Calculated properties

compound; symmetry; case; theory; remark; result
tetragonal zirconium trialuminide; -; neutral V_Al center (site 3 of 3), periodic cell with 40 atoms; r2SCAN+D3(BJ)-ATM; -; density of states within about 0.4 eV of the Fermi energy 0.279 states/eV per atom
Ga₄Pt; Ccce, #68; (110) slab, 5.0 Å thick; rev-vdW-DF2; doubtful: it includes the strain energy of another functional's geometry; surface energy 0.71 J/m²
CdPSe₃; R3̄, #148; S_P center, 25% S-doped; r2SCAN+D3(BJ); -; "lattice constant a 6.567 angstrom; unit cell dimension c 19.83 angstrom; average distance from the dopant site to its 4 nearest neighbors 2.357 angstrom; volume change per atom -0.011 %"
CrVP₂Se₈; C2, #5; -; r2SCAN+rVV10; -; magnetization M 0.42 μB per atom
WHfSTe3; P3m1; V substituting for Hf, 1 in 4; optB88-vdW; -; density of states within about 0.4 eV of the Fermi energy 0.514 states/eV per atom
CsO₃Cl; Pmn2₁, #31; (100) slab, 6.6 Å thick; HSE06@PBE; -; theoretical band gap 6.55 eV
FeCoTe2; Imm2; (100) surface, 5.9 Å film; RPBE; doubtful; work function 4.15 eV
Fe₂Cr; -; (101̄0)-cut slab, approx. thickness: 10 Å, orientation: {211} (parent cubic basis), substitution: Ni for outermost Fe; PBE; doubtful; "density of states within about 0.2 eV of the Fermi energy 1.213 states/eV per atom; spin polarization ratio near the Fermi energy 1.14 %; largest on-site spin moment 2.109 μ_B"